Crystal & Symmetry & Theory & Remark & Energy of formation [eV per atom] & expt. \\
\hline
Hf5 Te4 & I4/m, #87 & PET-OMat-S (machine-learned potential) & - & -0.6 & - \\
Hf2Mo3Fe & R-3m & PBEsol & - & -0.2 & - \\
Hf1 La3 N2 & I4/mmm, #139 & r2SCAN & - & -1.1 & - \\
Mo1 Zr6 & R-3, #148 & PBEsol & - & 0.0 & - \\
niobium disulfide (NbS$_{2}$) & P6$_{3}$/mmc, #194 & LDA & doubtful: it includes the strain energy of another functional's geometry & -1.2 & NbS2 (phase not stated): formation enthalpy -356 kJ/mol (298.15 K) \\
Mg4 S7 Se1 Zn4 & P3m1, #156 & PBEsol & - & -1.1 & - \\
C3 Si4 Sn3 & R3m, #160 & r2SCAN & - & 0.6 & - \\
tantalum trioxide (TaO$_{3}$) & Pm-3m, #221 & RPA@r2SCAN & - & -2.3 & - \\